Compound & Symmetry & Case & Functional & Remark & Core-level As 3d binding-energy shift (relative to the perfect crystal) [eV] & Initial-state part of the As 3d shift (relative to the perfect crystal) [eV] & Final-state (screening) part of the As 3d shift (relative to the perfect crystal) [eV] \\
\hline
zinc-blende GaAs & F-43m & vacancy of As next to a vacancy of Ga, charge 0, atom: As with 4 Ga at 2.40 to 2.50 Å, 4.0 Å from the defect & r2SCAN ΔSCF & such values missed their lab check; one k-point can split like atoms by about 0.3 eV & 0.31 & 0.33 & -0.02 \\